Computed values

Within r²SCAN+rVV10, monoclinic Pu2TlK3S6 in C2/m is found to have a calculated density of 5.11 g/cm3. Within r2SCAN, tetragonal Sn4GaAu3Ba2 in P-4m2 is found to have a calculated density of 8.88 g/cm3. Within r2SCAN, orthorhombic Cu4Ge in Imma is found to have a calculated density of 8.82 g/cm3. orthorhombic ZnLa2Ge3 in Fmmm was studied in r2SCAN, where its calculated density equals 6.71 g/cm3. hexagonal Mo2WTe6 in P-6m2 was studied in r²SCAN+rVV10, where its calculated density equals 7.93 g/cm3. orthorhombic Sn2AuCa in Cmcm was studied in r2SCAN (remark: elastically unstable), where its calculated density equals 7.95 g/cm3. Within r2SCAN, Sc2Ti2GeSi in P4mm is found to have a calculated density of 4.31 g/cm3. monoclinic Ag2RhSr8 in C2/m was studied in r²SCAN+rVV10, where its calculated density equals 3.56 g/cm3. Within r2SCAN, Ti4MoCu in P4/mmm is found to have a calculated density of 6.18 g/cm3. tetragonal AlGa12In3 in P4/mmm was studied in r2SCAN, where its calculated density equals 6.36 g/cm3. Ba2Pd4GaAs3 in P-4m2 was studied in r2SCAN, where its calculated density equals 7.84 g/cm3. orthorhombic Bi2Ag2SeS3 in Imm2 was studied in r2SCAN, where its calculated density equals 7.22 g/cm3. Within r2SCAN, Fe2PdAl3 in P4/mmm is found to have a calculated density of 6.43 g/cm3. tetragonal BiSn3Au4Ba2 in P-4m2 was studied in r2SCAN, where its calculated density equals 9.99 g/cm3. Within r²SCAN+U, cubic Rh4Ni3SrO12 in Im-3 is found to have a calculated density of 6.93 g/cm3. orthorhombic CoY3Ge7 in Amm2 was studied in r2SCAN, where its calculated density equals 6.51 g/cm3. Within r2SCAN, monoclinic Mg2Sr3Ba4 in C2/m is found to have a calculated density of 3.08 g/cm3. Fe11Si in Cmmm was studied in r2SCAN, where its calculated density equals 7.68 g/cm3. trigonal Mo2TiSe4S2 in P3m1 was studied in r²SCAN+rVV10, where its calculated density equals 5.51 g/cm3. Sr6Bi3Sb in P21/c was studied in r²SCAN+rVV10, where its calculated density equals 4.98 g/cm3. Within r²SCAN+rVV10, monoclinic ZnBi2O4 in C2/m (remark: elastically unstable) is found to have a calculated density of 8.77 g/cm3. Within r2SCAN, tetragonal Fe4Cr3 in I4/mmm is found to have a calculated density of 7.37 g/cm3. In experiments on Al3Pu (P63/mmc), the density is 6.894 g/cm³ (hexagonal, form stable below 1188 K, X-ray density). Within r2SCAN, 6H-Al3Pu is found to have a calculated density of 7.01 g/cm3. Within r2SCAN, cubic SnIn7 in Fm-3m (remark: elastically unstable) is found to have a calculated density of 7.28 g/cm3. Within r2SCAN, orthorhombic Ga2Ba5 in Ibam is found to have a calculated density of 4.67 g/cm3. Within r2SCAN, tetragonal Ni2PrSb2 in P4/nmm is found to have a calculated density of 8.36 g/cm3. Within r2SCAN, monoclinic SnZn3F8 in Cm (remark: elastically unstable) is found to have a calculated density of 4.16 g/cm3. monoclinic CsHS2O6F2 in C2/c was studied in r2SCAN, where its calculated density equals 2.88 g/cm3. rhombohedral Ga2InLa4 in R-3m was studied in r2SCAN (remark: elastically unstable), where its calculated density equals 6.31 g/cm3. Within r²SCAN+U, monoclinic CoCaLiF6 in C2/c (remark: elastically unstable) is found to have a calculated density of 3.33 g/cm3. Within r2SCAN, monoclinic GaPdCa4 in C2/c (remark: elastically unstable) is found to have a calculated density of 3.11 g/cm3. rhombohedral TiAg2TeO6 in R3 was studied in r2SCAN, where its calculated density equals 6.15 g/cm3.